First-principles data

Q: What does DFT-PBEsol give for Pt₈CuAg₃ intermetallic (space group P4̄m2, #115) (remark: doubtful: the cell and its end members may not have kept one structure)?
A: The energy of mixing from Pt2Ag and Pt2Cu in the Fd-3m structure is 2.309 meV/atom.